compound & space group & system & method & remark & result \\
\hline
Al(110) slab, initially bare, with S surface coverage of 2.2 atoms per square nanometre & - & reaction 1/2 S2(g) → S(surface), surface area of 0.90 nm² per cell & r2SCAN+rVV10 & this method missed its lab check & integral reaction energy at this coverage, averaged from zero coverage -2.61 eV; incremental reaction energy, averaged from 1.1 per nm² up to this coverage -2.59 eV \\
a Si dangling bond (backed by two Si and one O) near the interface of HfO2/SiO2 on Si(001) & - & 0.6 Å into the Si from interface 1, the upper (001) face of Si against SiO2, total charge 0, reaction: Si• + HCl → Si-Cl + H & r2SCAN + harmonic transition-state theory & one path at one site in one model; the released atom ends up bonded, not free; only H's modes are counted; no tunnelling; not checked against measurements & KIE (k$_H$/k$_D$) of the forward reaction at 125 °C 3.7; KIE (k$_H$/k$_D$) of the forward reaction at 400 °C 2.2 \\
amorphous InGaZnO4 of low density (4.75 g/cm³) & - & In atom (bonded to 6 O; 3.85 Å from the defect) at interstitial H (charge -1; as H on metal; nearest metals In at 1.7 Å, Zn at 3.2 Å, Ga at 3.4 Å, Ga at 3.7 Å and Zn at 3.8 Å) & LAK on r2SCAN geometries & such values missed their lab check, which had only other elements; a learned potential made the glass; usually not the lowest form at this charge & indium-115 quadrupolar coupling C_Q 380 MHz \\
amorphous 1:2:1 indium-gallium-zinc oxide & - & O atom (bonded to 4 Zn; to 3 Zn without the defect; 2.49 Å from the defect) at interstitial H (charge -1; as H on metal; nearest metals Zn at 1.8 Å, In at 1.9 Å, Zn at 2.8 Å, Ga at 3.0 Å and Zn at 3.2 Å) & LAK on r2SCAN geometries & such values missed their lab check; a learned potential made the glass; usually not the lowest form at this charge; includes a lasting rearrangement of the glass & C_Q (e²qQ/h) of ¹⁷O 1.93 MHz \\
surface-fluorinated bixbyite In$_2$O$_3$(111) (F coverage: 3.4 atoms/nm²) & - & reaction In(py)* + 3 F* → In vacancy + InF3(py)(g) (py = pyridine) at a top In atom (originally bonded to 3 O and 3 F), surface area of 1.78 nm² per cell & ωB97M-V//r2SCAN+rVV10 & not checked against measurements; a state may be metastable & energy required for desorption of the etch product 5.77 eV \\
hydroxylated β-Ga2O3(010), with 5.8 terminal OH and 5.8 bridging OH per nm² & - & band of the O-H stretch of weakly hydrogen-bonded OH bonded to Ga (2 modes per cell), 1.4 nm² cell & rev-vdW-DF2 & - & average length of the bonds undergoing the stretching vibration 0.977 Å \\
gas-phase reaction Mo(C4H6)(CO)4 → Mo(CO)4 + butadiene & - & C4H6: butadiene & ωB97M-V//PBE0-D3(BJ) & not checked against measurements & bond-breaking enthalpy at 298 K 210.8 kJ mol⁻¹; free energy change ΔG for the reaction at 298 K, 1 bar 154 kJ mol⁻¹; free energy change ΔG for the reaction at 500 K, 1 bar 115 kJ mol⁻¹; free energy change ΔG for the reaction at 700 K, 1 bar 76 kJ mol⁻¹ \\
c-Si & - & In$_\text{Si}$-O$_\text{i}$ complex, charge 0, spin 1/2, about Cs symmetry, nucleus: Si with 3 Si at 2.32 to 2.35 Å and 1 In at 2.53 Å, 3.79 Å from the atom with the most spin & HSE06 & - & Voronoi spin population of the atom 0.131 electrons; atomic s spin population ρ$_s$ (PAW sphere) 0.006 electrons; N$_p$↑ − N$_p$↓ in the atom's PAW sphere 0.051 electrons; integrated d spin density inside the atomic PAW sphere 0.002 electrons \\
decomposition of adsorbed CCN to adsorbed CN and adsorbed atomic carbon on Al-terminated RuAl(100) & - & - & RPBE//rev-vdW-DF2 & - & energy barrier for the surface reaction from the adsorbed initial state 1.86 eV \\
initially bare W(110), after adsorbing 7.1 F per nm² & - & 0.85 nm² cell & RPBE//r2SCAN+rVV10 & r2SCAN+rVV10 missed its lab check on level shifts & φ 4.94 eV; work function change upon surface modification 0.30 eV \\
Au & Fm$\bar{3}$m & substitutional Sb on the Au site at the (111) intrinsic stacking fault & r2SCAN (VASP) & this method missed its lab check & change in fault energy per 1% of sites, estimated for a dilute random solid solution -5.4 mJ/m² \\
TaC & Fm-3m & slip by 1/2[1-10] on (110) & r2SCAN & not checked against measurements & γ$_{us}$ (normal relaxation only) 1594 mJ/m²; fractional slip displacement at the energy maximum, relaxed only along the plane normal 0.5; τ$_{max}$ (relaxed only along the normal) 25.85 GPa \\
homogeneous gas-phase ligand metathesis InF$_3$ + SiH$_3$N(CH$_3$)$_2$ → In(N(CH$_3$)$_2$)F$_2$ + SiH$_3$F & - & - & PBE0-D3(BJ)//ωB97X-D3(BJ) & not checked against measurements & enthalpy change from reactants to products at 298 K -47.6 kJ mol⁻¹ \\
hydroxylated α-Al$_2$O$_3$(0001) with 15.3 × 10¹⁴ bridging OH cm⁻² and 4.4 × 10¹⁴ adsorbed HF cm⁻² & - & reaction HF(g) → HF(surface, split or whole), surface area of 1.37 nm² per cell & rev-vdW-DF2//r2SCAN+rVV10 & not checked against measurements; a rebuilt layer, which a real surface needn't reach & integral reaction energy at this coverage, averaged from zero coverage -1.26 eV; incremental reaction energy, averaged from 2.9 per nm² up to this coverage -1.24 eV \\
interstitial O in amorphous In-Ga-Zn oxide (In:Ga:Zn = 1:3:6) & - & at a site where it rests at charge 0 as a peroxide ion, with O bonded to Zn at 1.92 Å, Zn at 1.95 Å, Zn at 2.24 Å, and O bonded to Zn at 1.98 Å, Zn at 2.10 Å, Fermi level at the conduction band minimum, against ½O2 & HISS & a learned potential made the glass; not checked against measurements, and a related check on crystals missed; one site in one model & E$_f$ (q = 0) 1.09 eV \\
gas-phase reaction V(tBu)Cl3 → VCl3 + tBu & - & - & a collision-limit estimate on ωB97M(2)//PBE0-D3(BJ) & not checked against measurements & upper-limit estimate of log10(k$_∞$ / s⁻¹) at T = 200 °C -0.6; upper-limit estimate of log10(k$_∞$ / s⁻¹) at T = 300 °C 2.9; upper-limit estimate of log10(k$_∞$ / s⁻¹) at T = 400 °C 5.4 \\
gas-phase protolytic ligand exchange between NbCl$_5$ and CH$_3$CH(CH$_3$)OH forming Nb(CH$_3$CH(CH$_3$)O)Cl$_4$ and HCl & - & - & transition-state theory with Eckart tunneling on r2SCAN-D4//ωB97X-D3(BJ) & the same calculation in ωB97M-V missed its lab check on rates; overstated, as the saddle lies below the reactants & log₁₀[k$_∞$(100 °C)/(cm³ molec⁻¹ s⁻¹)] -12.5; log₁₀[k$_∞$(200 °C)/(cm³ molec⁻¹ s⁻¹)] -13.1; log₁₀[k$_∞$(300 °C)/(cm³ molec⁻¹ s⁻¹)] -13.4; log₁₀[k$_∞$(400 °C)/(cm³ molec⁻¹ s⁻¹)] -13.6 \\
a-In-Ga-O (cation ratio In:Ga = 2:1) & - & O atom (bonded to 3 In and 1 Ga; to 4 In and 1 Ga without the defect; 2.87 Å from the defect) at an O vacancy holding two H (charge +2; as one H on metal and a hydroxyl; the missing O was bonded to 4 In; nearest metals In at 2.1 Å, In at 2.2 Å, In at 2.3 Å, In at 2.6 Å and In at 3.6 Å) & r2SCAN & not checked against measurements; a learned potential made the glass; without the cell's charged background, about 0.2 eV higher per unit of positive charge; with the core hole its sign may differ & initial-state O 1s core-level binding energy shift relative to the O average in the defect-free film 0.03 eV; initial-state chemical shift of the O 1s XPS binding energy from the same atom's defect-free value 0.06 eV \\
CrB-type ScSi & Cmcm & - & rev-vdW-DF2 & - & harmonic formation enthalpy at 298 K -0.852 eV atom⁻¹ \\
elementary step CCHCHCC(CHC)CHO* + * → CCHCCHO* + CCHCHC* on Ru(10$\bar{1}$5) & - & - & r2SCAN+rVV10//rev-vdW-DF2 & not checked against measurements & ΔE$_{rxn}$ (species adsorbed separately) -0.79 eV \\
reaction cyclo[C(CH2CH3)CH2CHCHCHCH]* → PhEt* + H* on Mo(110) & - & PhEt: ethylbenzene & rev-vdW-DF2 & - & d(C–H) at the transition state for the bond being cleaved 1.43 Å; magnitude of the imaginary frequency at the transition state in the rigid-slab approximation 852 cm^-1; net Bader charge on the adsorbate in the activated complex -1.07 e; ZPE correction to the forward barrier -0.10 eV \\
gas-phase dissociative electron attachment e⁻ + Nb(NtBu)(OH)3 → Nb(OH)3⁻ + NtBu & - & - & PBE0-D3(BJ)//ωB97X-D3(BJ) & not checked against measurements & E$_{th}$ (thermochemical, 0 K) 5.24 eV \\
bare Cu(111) & - & reaction Hf(NMe2)4 → C8H23HfN4* + H* (by C-H scission; Hf(NMe2)4 = tetrakis(dimethylamido)hafnium) at a full inhibitor layer of butanethiol (bound by BuSH → C4H9S* + ½ H2; 6.1 per nm²), 1.48 nm² cell & r2SCAN+rVV10 & not checked against measurements; a surface atom is drawn up, over an unknown barrier; from a constrained structure, not a true saddle & ΔE‡ relative to the separated reactants 3.42 eV; reaction barrier from the adsorbed state 3.89 eV \\
the reaction CHNH* → CH* + NH* on Ru/Si-terminated CsCl-type RuSi(110) & - & - & rev-vdW-DF2 & this method missed its lab check & energy barrier for the surface reaction from the adsorbed initial state 1.21 eV \\